Simulation summary

A neutral Ge vacancy in GeSi2O6 (C2/c) was studied in r2SCAN, where its change in net magnetic moment per vacancy equals 0.00 Bohr magnetons.
The point defect V_Ga^{×} in HgGa4Sb4Te (R3m, no. 160) was studied in r²SCAN+rVV10, where its change in net magnetic moment per vacancy equals 0.00 Bohr magnetons.
The point defect V_Sr^{×} in Sr2Au3In2 (Cmcm, no. 63) was studied in r2SCAN, where its change in net magnetic moment per vacancy equals 0.00 Bohr magnetons.
Within r2SCAN, a neutral Cu vacancy in K2CuNbSe4 (Fddd) is found to have a change in net magnetic moment per vacancy of 0.00 Bohr magnetons.
Within r²SCAN+rVV10, the point defect V_Pb^{×} in Pb2Se5 (P1, no. 1) is found to have a change in net magnetic moment per vacancy of 0.00 Bohr magnetons.
Within r2SCAN, the point defect V_O^{×} in ZnIn2SnO6 (R3, no. 146) is found to have a change in net magnetic moment per vacancy of 0.00 Bohr magnetons.
Within r2SCAN, a neutral Y vacancy in Y3VCo8 (R3m) is found to have a change in net magnetic moment per vacancy of -1.81 Bohr magnetons.
A neutral Bi vacancy in Ca3Au2Bi2 (Immm) was studied in r²SCAN+rVV10, where its change in net magnetic moment per vacancy equals 0.00 Bohr magnetons.
A neutral N vacancy in Zr6ON5 (P63/mcm) was studied in r2SCAN, where its change in net magnetic moment per vacancy equals 0.00 Bohr magnetons.
Within r²SCAN+rVV10, the point defect V_Zn^{×} in Cu2ZnSiTe2Se2 (C2, no. 5) is found to have a change in net magnetic moment per vacancy of 0.00 Bohr magnetons.
Within r2SCAN, the point defect V_Ca^{×} in Ca2Au6Ge3 (P-62m, no. 189) is found to have a change in net magnetic moment per vacancy of 0.00 Bohr magnetons.
Within r2SCAN, the point defect V_Zn^{×} in KCuZnTe2 (I-4m2, no. 119) is found to have a change in net magnetic moment per vacancy of 0.00 Bohr magnetons.
Within r2SCAN, a neutral N vacancy in Ca3Ga3N5 (P-1) is found to have a change in net magnetic moment per vacancy of 1 Bohr magnetons.
Within r2SCAN, the point defect V_Se^{×} in Zn2SiSe4 (I-4, no. 82) is found to have a change in net magnetic moment per vacancy of 0.00 Bohr magnetons.
The point defect V_Ni^{×} in PbNiF4 (P21/c, no. 14) was studied in r2SCAN, where its change in net magnetic moment per vacancy equals 2.4 Bohr magnetons.
Within r²SCAN+rVV10, the point defect V_Se^{×} in KPt2Se3 (P-3m1, no. 164) is found to have a change in net magnetic moment per vacancy of 0.00 Bohr magnetons.